| Compound | Symmetry | System | Theory | Remark | Average transverse strain [%] |
|---|---|---|---|---|---|
| MoReS2Se2 | Cm | -2.4% [010] uniaxial strain | PBE+D3(BJ) | doubtful: the cells may differ in a second way, such as a distortion that only some of them made, so their differences needn't come from the stated change | 0.418 |